Computed values

c-Si, Al_Si-O_i pair, net magnetization 0 μB (q = +1), 1 μB (q = 0) by HISS (remark: one charge is never the lowest (negative U); from an extrapolated curve; such values missed their lab check) => reorganisation energy λ for q = +1, starting at the q = 0 equilibrium geometry 0.80 eV, reorganisation energy λ for q = 0, starting at the q = +1 equilibrium geometry 1.10 eV